First-principles data

nickel monosilicide (#62), point defect Au_Si by r2SCAN meta-GGA (remark: not checked against measurements) -> solution energy of Au relative to bulk Au and bulk Si 1.60 eV
hydrogenated amorphous silicon carbonitride (SiCN:H) with 21% H (modelled as Si46N32C26H28), one H2 molecule, at one cell's lowest site, centred 2.15 Å from the nearest atom of the undisturbed glass, closest contact H to H 2.15 Å by PBE0-D3(BJ) on r²SCAN+rVV10 geometries (remark: not checked against measurements; the glass is a bond-switching model; for the intact gas, which may also react with the glass) -> solution energy (relative to the free gas, negative if bound) -0.17 eV